Calculated properties

Si-for-Zr substitution in a metal-insulator-metal structure of orthorhombic Hf0.5Zr0.5O2 with TiN(111) contacts, 2.1 Å from the electrode's outer plane at interface 1, at a site bonded to 6 O, 6.3×10¹³ per cm² by HSE06 (remark: one site in one model; the defect moves or rebonds away from this site; includes another atom's leaving its site; includes a wider rearrangement of the stack; run without spin; a hybrid's energy for a metal is a doubtful reference; not checked against measurements) -> ΔEf at EF = EF(electrode), w.r.t. Si and hcp-Zr 0.71 eV
O-vacancy defect in a sandwich of Ru(0001), amorphous HfO2 and Ru(0001), 5.5 Å from the electrode's outer plane at interface 1, in the amorphous HfO2, at a site bonded to 3 Hf, 10.5×10¹³ per cm² by LAK (remark: one site in one model; the defect moves or rebonds away from this site; includes another atom's leaving its site; includes a wider rearrangement of the stack; a lone defect's would differ; far spins add noise; not checked against measurements) -> E_form (EF = electrode Fermi level, μ referenced to molecular O2) 3.79 eV, O scavenging energy with the electrode interior taking up this site's O interstitially (negative = energy gain) 4.89 eV, O transfer energy from this site to the nearer interface (negative = favourable) 0.33 eV